Computed values

Task: estimate the DFT-PBEsol result for cubic LiAgO (F-43m, no. 216).
Answer: mixing energy relative to Li2O and Ag2O in the Fm-3m structure 168.3 meV per atom

Task: estimate the AK13 result for monoclinic BiVO4 (C2, no. 5).
Answer: ε∞ (isotropic average) 4.300 and zero-frequency electronic refractive index (directional average) 2.074
Experiment gives BiVO4 (phase not stated) a refractive index of 2.45 (at 670 nm, mean index).

Q: What does DFT (LDA) give for tetragonal SrMgAgSi2 (I-4m2, no. 119)?
A: The average volume per atom is 20 Å3/atom.

Q: What does TM give for ThCr2Si2-type BaRh2As2?
A: The average volume per atom is 21 Å3/atom.

Task: estimate the hybrid DFT (HSE06) result for trigonal Pb2Sn2CdTe5 (P3m1, no. 156).
Answer: calculated direct band gap 1.160 eV and hole eff. mass (directional harmonic avg.) 0.537 m₀

Q: What does DFT-PBEsol give for monoclinic Li2YSbTe3Se (Pm, no. 6)?
A: The longitudinal acoustic velocity (polycrystalline average) is 3.369 km/s, the S-wave velocity of the polycrystalline material is 1.907 km/s and the ΘD (elastic) is 212.2 K.

Q: What does DFT-PBEsol give for monoclinic RbTlIn2Cl4 (P2/m, no. 10) (+1.2% biaxial strain in the (010) plane)?
A: The average volume per atom is 32 Å3/atom.

Task: estimate the MACE-MPA-0 (machine-learned potential) result for cubic Mn3Si (Pm-3n, no. 223).
Answer: E_form -0.3 eV atom⁻¹
As measured, Mn3Si (Fm-3m) has a formation enthalpy of -114 kJ/mol (298 K).

Q: What does r2SCAN+D4 give for trigonal RbAg3Te2 (P-3m1, no. 164) (+1.6% biaxial strain in the (0001) plane)?
A: The static relative permittivity is 7.

Q: What does hybrid DFT (HSE06) give for orthorhombic MgVO3 (Cmcm, no. 63) (-3% uniaxial strain along [001])?
A: The calculated energy band gap is 4.1 eV.

Q: What does PET-MAD-S 1.6 (machine-learned potential) give for tetragonal ScPt5Si (P4/mmm, no. 123) (remark: without LO-TO splitting)?
A: The highest phonon wavenumber at q = 0 (without LO–TO splitting) is 362 1/cm.

Q: What does LDA (VWN) give for trigonal AgLi2LaP2 (P-3m1, no. 164)?
A: The electron effective mass is 0.13 m₀.

Task: estimate the DFT (r2SCAN) result for ZrAuPdAl (F-43m).
Answer: crystal density 10.12 g/cm³, mean nearest-neighbour distance 2.822 angstrom, cell parameter a 6.516 angstrom and average distance from the Au site to its 12 nearest neighbors 2.967 angstrom

Task: estimate the PET-OMAD-S (machine-learned potential) result for Cd3HgSeTe3 (R3m).
Answer: E_form -0.3 eV atom⁻¹

Q: What does PET-MAD-S 1.6 (machine-learned potential) give for orthorhombic Ga3In2N4Sb (Imm2, no. 44)?
A: The E_form is -0.2 eV atom⁻¹.

Q: What does DFT-PBEsol give for α-SnS (remark: doubtful: it relaxed to a cell whose proportions differ from the given one's by over 8%)?
A: The min. optical phonon freq. at Γ (imag. as negative) is 37.91 1/cm, the direction-averaged lattice contribution to the thermal conductivity at room temperature is 2.008 W/mK and the directionally averaged lattice thermal conductivity at room temperature without isotope scattering is 2.040 W/mK.
When SnS (Pnma) is measured, the thermal conductivity is 3.03 W/(m K) (single crystal, 298 K, lattice part, before Se alloying).